(0001) face of alpha-phase Al₂O₃, hydroxylated to 5.1 terminally bound and 5.1 bridge-bonded OH per nm², surface Al atom (bonded to 3 O, and to Cl of the adsorbate; 1.7 Å below the adsorbate-free surface's top heavy atom) beside reacted SiMe3Cl (split into C3H9Si (on O) and Cl (on Al)), coverage 0.73 × 10¹⁴ cm⁻²; r2SCAN ΔSCF on r2SCAN+rVV10 geometries (remark: its lab check passed, but had no case like this; other products may be lower); Al 2p3/2 core-level shift with respect to the substrate line 0.29 eV; initial-state contribution to the Al 2p3/2 core-level shift relative to the substrate peak 0.08 eV; Al 2p3/2 final-state shift vs. the substrate line 0.21 eV
AlN(101̄0) (clean surface), surface Al atom (bonded to 3 N, and to C of the adsorbate; 0.1 Å above the adsorbate-free surface's top heavy atom) beside the adsorbed product of the step ZnEt2 → ZnEt* + Et*, coverage 1.08 × 10¹⁴ cm⁻²; PBEsol ΔSCF on r2SCAN+rVV10 geometries (remark: its lab check passed, but had no case like this; the product may have lower forms); Al 2p3/2 core-level shift with respect to the substrate line 0.00 eV